Simulation summary

We ran DFT (PBEsol) on Sr at the Ir position in SnIr (P-3m1, trigonal) (1 in 18) and found that its a-axis length is 3.979 Å, its c lattice constant is 5.728 Å, its ⟨d⟩ from the doped site to its 8 NNs is 2.987 Å and its change in average atomic volume is 2.264 %. When AlNiHf<sub>4</sub> (P4/mcc, tetragonal) is calculated with PET-OMat-S (machine-learned potential), the volume per atom is 19.1 Å³/atom. When YSeF (P-6m2) is calculated with SevenNet-0 (machine-learned potential), the G<sub>VRH</sub> is 30.55 GPa, the E<sub>Hill</sub> is 81.23 GPa, the C11 is 135.5 GPa, the C12 is 86.05 GPa, the C13 is 40.03 GPa and the C33 is 121.9 GPa. We ran DD-r2SCANH on In at the Sr position (12-fold site) in Ruddlesden–Popper Ti<sub>2</sub>Sr<sub>3</sub>O<sub>7</sub> (I4/mmm, tetragonal) (1 in 6) (remark: doubtful) and found that its net magnetic moment of the simulation cell (spin only) is 0.500 μ_B and its largest on-site spin moment is 0.247 μ_B. We ran MN15-L on Pt2BiSbAs2 (P21) and found that its spectral reflectance at 589 nm is 57.00 %, its k at 589 nm is 3.297, its RI at 193 nm is 1.403 and its k at 193 nm is 2.303. When In3GaTe2Se2 (Pm) is calculated with PET-OMat-S+D3(BJ) (machine-learned potential), the G<sub>VRH</sub> is 14.45 GPa, the E<sub>Hill</sub> is 36.29 GPa and the isotropic Poisson ratio (VRH) is 0.255. We ran r2SCAN+D3(BJ) on Hf3Zr2Se6Te4 (P3m1) and found that its density of states within about 0.4 eV of the Fermi energy is 0.201 states/eV per atom. When a (110) slab of AlMn<sub>5</sub>Nb<sub>4</sub> (P4/mmm, tetragonal) (6.4 Å film) is calculated with DFT (r2SCAN), the net magnetic moment μ is 0.80 μB/atom. We ran r2SCANh on N at the O position (site 7 of 8) in silicon dioxide (P1, triclinic) (1 in 16) and found that its calculated width of the largest electronic gap close to E<sub>F</sub> is 3.534 eV, its calculated E<sub>LUMO</sub> − E<sub>HOMO</sub> is 2.949 eV, its net magnetic moment of the simulation cell (spin only) is 1 μ_B and its largest on-site spin moment is 0.588 μ_B. In the lab, undoped SiO2 (amorphous) shows a band gap of 8.9 eV (approximate). We ran DFT (PBEsol) on RuLi<sub>3</sub>Na<sub>2</sub>O<sub>4</sub> (C2, monoclinic) and found that its ΔE<sub>f</sub> is -1.46 eV atom⁻¹. When Sn<sub>2</sub>PtPd<sub>2</sub> (Cmc2<sub>1</sub>, orthorhombic) is calculated with PET-OMat-S (machine-learned potential), the frequency of the lowest Γ-point optical mode (negative values denote imaginary frequencies) is 51.35 1/cm. When a neutral Zr monovacancy (site 3 of 3) in TiZr<sub>5</sub>N<sub>6</sub> (C2/m, monoclinic) (36-atom cell, from the pure elements) is calculated with DFT (r2SCAN) (remark: doubtful), the E<sub>form</sub> is 2.69 eV. We ran r2SCAN+SOC on a neutral Ba-on-Y antisite defect in Zn<sub>2</sub>YBaGe<sub>2</sub> (P6<sub>3</sub>/mmc, hexagonal) (36-atom cell) and found that its density of states within about 0.4 eV of the Fermi energy is 0.473 states/eV per atom. When a neutral vanadium interstitial in V<sub>2</sub>NbTa<sub>3</sub>C<sub>3</sub> (Cm, monoclinic) (27-atom cell, from the pure elements) is calculated with rev-vdW-DF2 (remark: doubtful: it includes the strain energy of another functional's geometry), the E<sub>form</sub> is 3.96 eV. When Cs4AsP5 (Cm) is calculated with hybrid DFT (HSE06), the ΔE<sub>f</sub> is -0.50 eV atom⁻¹. We ran vdW-DF2 on a neutral As-on-Al antisite defect (site 2 of 6) in Al<sub>6</sub>GaAs<sub>6</sub>Sb (Cm, monoclinic) (42-atom cell, from the pure elements) (remark: doubtful: it includes the strain energy of another functional's geometry) and found that its E<sub>form</sub> is 2.63 eV.